Calculated properties

Within r²SCAN+SOC + Boltzmann transport with a constant relaxation time, intermetallic ZrIrSn in P6̄2c (structure optimized with r2SCAN) (remark: the same calculation in r2SCAN missed its lab check on Hall coefficients for a constant mean free path; so anisotropic that a polycrystal's value can lie far from the mean) is found to have a normal Hall coefficient at 295 K (low field along a, negative for n-type conduction) of -2.01 ×10⁻¹⁰ m³/C, a low-field ordinary Hall coeff. (295 K, B ∥ c, n-type negative) of 1.50 ×10⁻¹⁰ m³/C and a direction-averaged initial slope dρ_H/dB of the ordinary Hall resistivity at 295 K (negative if electron-like) of -0.840 ×10⁻¹⁰ m³/C.